amorphous Ga-Zn oxide (Ga:Zn = 5:1), H atom (neighbours Ga at 1.59 Å (which has 4 O); nearest O at 2.53 and 2.57 Å) at an O vacancy with one H 2.3 Å away (charge 0; as H on metal; the missing O was bonded to 3 Ga; the metals nearest to the vacant site are Ga at 1.6 Å, Ga at 1.7 Å, Ga at 1.9 Å, Zn at 3.2 Å and Ga at 3.3 Å) | r2SCAN (remark: not checked against measurements; a learned potential made the glass; this form is never the stable one in HSE06) | isotropic ¹H hyperfine coupling: 17.5 MHz | principal ¹H hyperfine value (smallest in size): 15.4 MHz | principal ¹H hyperfine value (middle in size): 15.4 MHz | principal ¹H hyperfine value (largest in size): 21.7 MHz